Computed values

Calculations on the gas-phase reaction BH2Me → BH + CH4 with ωB97M-V//PBE0-D3(BJ) (remark: not checked against measurements) yield an activation enthalpy at 298 K (one step) of 395.6 kJ/mol, a Gibbs energy of activation at 298 K and 1 bar (one step) of 396 kJ/mol, a Gibbs energy of activation at 500 K and 1 bar (one step) of 396 kJ/mol and a Gibbs energy of activation at 700 K and 1 bar (one step) of 395 kJ/mol. Calculations on the gas-phase reaction TeEt2 + HF → TeEtF + C2H6 with CCSD(T)//PBE0-D3(BJ) (remark: not checked against measurements; the barrier from the reactants' complex may be much higher) yield an activation enthalpy at 298 K (one step, from separated reactants) of 227.2 kJ/mol. With PBE0-D3(BJ)//ωB97X-D3(BJ), we obtain for the vapor-phase ligand metathesis of SiCl4 with Al(CH3)3 giving SiCl3CH3 and Al(CH3)2Cl (remark: not checked against measurements) an activation enthalpy at 298 K (from separated reactants, singlet path) of 63.1 kJ/mol. Calculations on the protolytic elimination of HF from NbF5 + H2O2 to form Nb(OOH)F4 in the gas phase with r2SCAN-D4//ωB97X-D3(BJ) (remark: the same calculation in ωB97M-V missed its lab check on activation energies) yield an activation enthalpy at 298 K (from separated reactants, singlet path) of 6.0 kJ/mol. With ωB97M-V//ωB97X-D3(BJ), we obtain for Co(CH2CHCH2)(CO)3 + SiH4 → Co(SiH3)(CO)3 + CH3CHCH2 (silylation, gas phase) (remark: not checked against measurements; part of the path wasn't followed, so the barrier may be higher) an activation enthalpy at 298 K (from separated reactants, singlet path) of 92.4 kJ/mol. Calculations on the gas-phase reaction cyclo[C(CH2CH3)(SiH3)CHCHCHCH] → cyclo[CH(CH2CH3)CHCHCHCH] + SiH2 with CCSD(T)//PBE0-D3(BJ) (remark: the same calculation in ωB97M-V missed its lab check on main-group barriers) yield an activation enthalpy at 298 K (one step) of 278.4 kJ/mol. Calculations on the gas-phase reaction InH2(NEt2) → InH2(NHEt) + C2H4 with CCSD(T)//PBE0-D3(BJ) (remark: not checked against measurements) yield an activation enthalpy at 298 K (one step) of 270.8 kJ/mol. Calculations on the gas-phase reaction MoOF4 + Si(OH)(OSiH3)3 → MoO(OH)F3 + SiF(OSiH3)3 (second reactant: a molecular model of a lone silanol; surface modeled: silica) with PBE0-D3(BJ)//ωB97X-D3(BJ) (remark: not checked against measurements) yield an activation enthalpy at 298 K (from separated reactants, singlet path) of 13.7 kJ/mol.